When Hf2RuRh in Fm-3m is calculated with TM, the average volume per atom is 16.8 Å³/atom.
We ran r2SCAN on Ca2H3Br in P-3m1 and found that its average volume per atom is 15.0 Å³/atom.